DFT results

We ran r2SCAN on HSE06 geometries on a vacancy–F defect pair (V$_{Al}$–F$_{O}$) in alpha-Al$_2$O$_3$ (space group #167) (charge 0, spin 1, about C1 symmetry, nucleus: O with 4 Al at 1.86 to 2.07 Å, 2.29 Å from the atom with the most spin) (remark: in a test radical the isotropic part was over 25% off the all-electron value) and found that its isotropic part of the ¹⁷O hyperfine tensor is -19.0 MHz and its anisotropic part b of the ¹⁷O hyperfine interaction (A∥ = a$_{iso}$ + 2b) is -12.7 MHz.

We ran transition-state theory on rev-vdW-DF2//r2SCAN+rVV10 (no better than guessing on published processes) on the initial uptake of tricarbonyl(trimethylenemethane)ruthenium after the inhibitor 1,3-dimethylimidazol-2-ylidene (100 Pa; a layer with a one-molecule gap in each cell wherever it stays) on bare Ru(0001) versus methylated amorphous SiO2 (a model of SiOCH), with 2.8 Si-CH3 and 1.4 OH per nm² (precursor at 10 Pa) (remark: this method missed its lab check on sticking probabilities; first steps on ideal surfaces, not a film's selectivity; one patch of a glass that a learned potential made; the slab may have a lower form; this approach missed its lab check on selectivity; uptake on Ru(0001) is rough; uptake on SiOCH may be too low) and found that its log10 uptake rate on Ru(0001) minus log10 uptake rate on SiOCH at 150 °C is 2.2.

When interstitial F next to interstitial F in 4H-SiC (space group P63mc) (4H polytype, charge -1, spin 1/2, about Cs symmetry) is calculated with r2SCAN on HSE06 geometries (remark: this charge is never the stable one), the total spin population on the C atoms is 0.84 electrons, the total spin population on the F atoms is 0.09 electrons and the total spin population on the Si atoms is 0.07 electrons.

We ran DFT-HSE06 on Pca21-phase Hf$_{0.5}$Zr$_{0.5}$O$_2$ doped with 12.5% La and 6.25% Si (cation-site basis) and containing 3.12% compensating O vacancies (O-site basis) (stress-free, one quasi-random Hf13Zr13La4Si2O62 cell, single domain, axis 1 the long one and 3 along the polarization as counted from fluorite) (remark: not checked against measurements; the polar phase is strongly distorted) and found that its e$_{31}$ is -0.78 C m⁻², its e$_{32}$ is -0.67 C m⁻², its e$_{15}$ is -0.10 C m⁻² and its e$_{24}$ is 0.44 C m⁻².